Calculated properties

According to rev-vdW-DF2, Al(CH3)Cp adsorbed on Al/Cu-terminated η2-CuAl(001) (axes b < c < a) has a Bader charge on the adsorbate (net) of -1.22 e, a work function change upon adsorption at one adsorbate per 1.23 nm² of -0.18 eV and a highest adsorbate normal-mode frequency (harmonic approximation) of 3062 cm-1.
At the rev-vdW-DF2 level, CH adsorbed on Al-terminated θ-CuAl2(001) precovered with 5.5 N per nm² (1.46 nm² cell) (remark: the surface itself rearranges) shows a Bader charge on the adsorbate (net) of -2.07 e, a work-function difference between the surface with and without the adsorbate of -0.62 eV and a highest adsorbate normal-mode frequency (harmonic approximation) of 2928 cm-1.
At the rev-vdW-DF2 level, CH3CHOH adsorbed on the Ir(111) surface with 3.1 preadsorbed acetylacetonate ligands per nm² (1.61 nm² cell, acac: acetylacetonate) (remark: the layer rearranges into a higher form than its reference, and a lower one may exist; the layer has a lower arrangement that the search missed; the search may have missed a lower arrangement of the layer) shows a Bader charge on the adsorbate (net) of -0.10 e, a work-function difference between the surface with and without the adsorbate of -0.12 eV and a highest adsorbate normal-mode frequency (harmonic approximation) of 3083 cm-1.
At the rev-vdW-DF2 level, the COOH adsorbate on Ru(10-15) precovered with ethylcyclopentadienyl at an areal density of 1.8 nm⁻² (simulation cell of 1.69 nm² in the surface plane) shows a Bader charge on the adsorbate (net) of -0.49 e, a work-function difference between the surface with and without the adsorbate of 0.14 eV and a highest adsorbate normal-mode frequency (harmonic approximation) of 3516 cm-1.
According to rev-vdW-DF2, CHOH on Br-precovered Mo(321) (6.3 Br/nm²) (simulation cell of 1.11 nm² in the surface plane) has a Bader charge on the adsorbate (net) of -0.71 e, a work-function difference between the surface with and without the adsorbate of 0.08 eV and a highest adsorbate normal-mode frequency (harmonic approximation) of 3196 cm-1.